dissociative electron attachment to gas-phase ZrH$_2$F$_2$ yielding F⁻ and ZrH$_2$F by r²SCAN-D4//ωB97X-D3(BJ) (remark: not checked against measurements) -> thermochemical threshold at 0 K 3.62 eV
reaction SF$_2$Br(g) + e⁻ → SFBr⁻(g) + F(g) by r²SCAN-D4//ωB97X-D3(BJ) (remark: not checked against measurements) -> thermochemical threshold at 0 K 0.37 eV
gas-phase ion-pair formation e⁻ + Ir(hfac)(C2H4)2 → Ir(hfac)(C2H4)⁻ + C2H4⁺ + e⁻, hfac: hexafluoroacetylacetonato by PBE0-D3(BJ)//ωB97X-D3(BJ) (remark: not checked against measurements) -> thermochemical threshold at 0 K 10.61 eV
the gas-phase dissociative ionization e⁻ + H2SO4 → SO2(OH) + OH⁺ + 2 e⁻, parent molecule: sulfuric acid by B2GP-PLYP-D3(BJ)//ωB97X-D3(BJ) (remark: not checked against measurements) -> thermochemical threshold at 0 K 16.68 eV
reaction CrO$_2$Cl(NH$_2$)(g) + e⁻ → CrOCl(NH$_2$)⁻(g) + O(g) by r²SCAN-D4//ωB97X-D3(BJ) (remark: not checked against measurements; the double hybrid and the other functionals disagree) -> thermochemical threshold at 0 K 3.34 eV
the gas-phase ion-pair formation e⁻ + Mo(CO)2(PF3) → Mo(CO)2⁺ + PF3⁻ + e⁻ by r²SCAN-D4//ωB97X-D3(BJ) (remark: not checked against measurements) -> thermochemical threshold at 0 K 10.02 eV
the gas-phase dissociative electron attachment e⁻ + (SiH3)2O → SiH2(OSiH3)⁻ + H by ωB97M-V//ωB97X-D3(BJ) (remark: not checked against measurements) -> thermochemical threshold at 0 K 2.40 eV
dissociative electron attachment to gas-phase ZnCl(OH) yielding Cl⁻ and Zn(OH) by CCSD(T)//ωB97X-D3(BJ) (remark: not checked against measurements) -> thermochemical threshold at 0 K 1.04 eV